Calculated properties

We ran SevenNet-0 (machine-learned potential) on TiCo7Ni [Imm2] and found that its bulk modulus K is 140 GPa.

We ran r²SCAN on a (100)-oriented Rb2PtTe2 surface [Immm] (4.0 Å slab) and found that its work function φ is 3.7 eV.

We ran r²SCAN on substitutional C on the S site (next to 2 Cu and 2 Ge) in Cu2GeS3 [Imm2] (1/15 substitution) and found that its electronic DOS in a window of about ±0.4 eV centered on the Fermi energy is 0.293 states/eV per atom.

We ran MS-B86bl on a (001)-oriented L-Mg2NF surface (10.0 Å slab) and found that its surface energy σ is 0.8 J m⁻².